tetragonal BaRhPtIn₂ (P4/nmm, No. 129) was studied in r2SCAN meta-GGA, where its 5s orbital population per In atom (occupied states) equals 1.3, its In 5s-band center vs. EF (occupied states) equals -5.61 eV, its 5p orbital population per In atom (occupied states) equals 2.1 and its In 5p-band center vs. EF (occupied states) equals -2.79 eV.
Within r²SCAN+U+rVV10, monoclinic InCrBr₆ (C2, No. 5) is found to have an electron band mass of 10.00 m₀.
tetragonal Mn₂NiPtN (P4/mmm, No. 123) was studied in r2SCAN meta-GGA, where its electronic density of states N(EF) with SO coupling equals 0.30 per eV per atom and its atomization energy per atom with SOC equals 4.73 eV atom⁻¹.
triclinic Cs₂Hg₃Ge₂S₈ (P1̄, No. 2) was studied in r²SCAN+rVV10, where its splitting of the top two valence bands equals 0.03 eV.
Ni2Be4Si (P63mc) was studied in r2SCAN meta-GGA, where its optical dielectric constant (real part, 633 nm) equals 6.1 and its optical dielectric constant (imaginary part, 633 nm) equals 29.
orthorhombic YBi₂TaO₇ (Imma, No. 74) was studied in r²SCAN shifted to the HSE06 gap+SOC, where its energy at which direct absorption first reaches 1 per micrometre equals 3.07 eV, its calculated onset energy in excess of the band gap Eg equals 0.30 eV, its energy at which direct absorption first reaches 10 per micrometre equals 3.61 eV, its coefficient of direct absorption for 589 nm light equals 0.00 per μm and its η_max of an ideal 0.5 μm thick solar cell (direct transitions only) equals 3.8 %.
orthorhombic InGaAlSb₃ (Imm2, No. 44) was studied in r²SCAN+rVV10 shifted to the HSE06 gap, where its refractive index along the a axis at 589 nm equals 4.22, its n (E ∥ b, λ = 589 nm) equals 4.36 and its refractive index at 589 nm for light polarized along c equals 4.68.
Within r2SCAN meta-GGA, hexagonal Mg₃PtAl₃Sn₂ (P6̄2m, No. 189) is found to have an unscreened Drude ħω_p of 4.44 eV, a smallest eigenvalue of the unscreened plasma frequency tensor of 3.33 eV, a ħω of the lowest plasmon of 14.99 eV, a fraction of incident sunlight absorbed by an opaque specimen of 40 %, a daylight transmission at 10 nm thickness of 11 % and a width of the hyperbolic region of 0.12 eV.
hexagonal La₂Ni₇Al₁₂ (P6̄, No. 174) was studied in r2SCAN meta-GGA, where its average Bader volume of La equals 21.1 Å^3, its average Bader volume of Ni equals 23.8 Å^3 and its average Bader volume of Al equals 9.4 Å^3.
monoclinic C₄H₈Cl₂GeO₂ (C2/c, No. 15) was studied in r²SCAN+rVV10, where its principal component of the electric field gradient at the germanium site equals 14.7 ×10²¹ V/m², its ηQ(Ge) equals 0.95, its absolute value of the nuclear quadrupole coupling constant of germanium equals 69.7 MHz, its highest NQR transition frequency for Ge equals 10.7 MHz, its principal component of the electric field gradient at the oxygen site equals -17.7 ×10²¹ V/m² and its ηQ(O) equals 0.77.
Within r2SCAN meta-GGA, orthorhombic Na₂CuP (Cmcm, No. 63) is found to have a shear modulus of 23.2 GPa, a Young's modulus E of 57.7 GPa, a transverse contraction ratio of 0.25, a mass density of 3.01 g/cm3, a bulk modulus (K) of 37.4 GPa and a universal elastic anisotropy index of 1.5.
Within r²SCAN+U, K2LiCoF6 (Immm) is found to have a mean local plus induced spin moment per Co atom of 4 Bohr magnetons.